First-principles data

crystal	functional	remark	calculated band gap energy by the Tauc method [eV]
Ge–Te–Se glass (26 at.% Ge, 5 at.% Te and 69 at.% Se)	r2SCAN with HSE06's shift	a learned potential made the glass; this method failed a lab check: Tauc gap, between like materials	1.774